DFT results

r2SCAN gives tetragonal Al2AuRhLa (space group P4/nmm) a 5d orbital population per Au atom (occupied states) of 9.5, an Au 5d-band center vs. E_F (occupied states) of -5.54 eV, a 3p orbital population per Al atom (occupied states) of 2.1 and an Al 3p-band center vs. E_F (occupied states) of -2.98 eV.
r2SCAN predicts that monoclinic CdRbAsO4 (space group P21/m) has a 4p orbital population per Rb atom (occupied states) of 6.0, a Rb 4p-band center vs. VBM (occupied states) of -8.63 eV, a 4d orbital population per Cd atom (occupied states) of 9.9, a Cd 4d-band center vs. VBM (occupied states) of -6.12 eV, a 4s orbital population per As atom (occupied states) of 0.5 and an As 4s-band center vs. VBM (occupied states) of -7.60 eV.
r2SCAN gives La2Pt2Cu (space group Immm) a 5d orbital population per La atom (occupied states) of 2.2, a La 5d-band center vs. E_F (occupied states) of -2.68 eV, a 4f orbital population per La atom (occupied states) of 0.2, a La 4f-band center vs. E_F (occupied states) of -2.53 eV, a 5d orbital population per Pt atom (occupied states) of 8.9 and a Pt 5d-band center vs. E_F (occupied states) of -3.58 eV.
r2SCAN predicts that K2MnH5 (space group P4/mmm) has a 3p orbital population per K atom (occupied states) of 6.0, a K 3p-band center vs. VBM (occupied states) of -14.84 eV, a 3d orbital population per Mn atom (occupied states) of 5.4, a Mn 3d-band center vs. VBM (occupied states) of -3.64 eV, a 1s orbital population per H atom (occupied states) of 1.4 and a H 1s-band center vs. VBM (occupied states) of -3.79 eV.
r2SCAN+U gives tetragonal MoTaMnO6 (space group P42nm) a 2p orbital population per O atom (occupied states) of 4.9 and an O 2p-band center vs. VBM (occupied states) of -4.16 eV.
r2SCAN gives cubic NiHf3 (space group Pm-3n) a 5d orbital population per Hf atom (occupied states) of 3.1, a Hf 5d-band center vs. E_F (occupied states) of -1.56 eV, a 3d orbital population per Ni atom (occupied states) of 8.7 and a Ni 3d-band center vs. E_F (occupied states) of -1.81 eV.
r2SCAN gives hexagonal CuLaGe (space group P-6m2) a 5d orbital population per La atom (occupied states) of 2.1, a La 5d-band center vs. E_F (occupied states) of -2.32 eV, a 4f orbital population per La atom (occupied states) of 0.2, a La 4f-band center vs. E_F (occupied states) of -1.61 eV, a 3d orbital population per Cu atom (occupied states) of 9.7 and a Cu 3d-band center vs. E_F (occupied states) of -3.30 eV.
r2SCAN predicts that monoclinic W2InCuO8 (space group C2/c) has a 5d orbital population per W atom (occupied states) of 3.1, a W 5d-band center vs. VBM (occupied states) of -6.60 eV, a 2p orbital population per O atom (occupied states) of 4.9 and an O 2p-band center vs. VBM (occupied states) of -5.18 eV.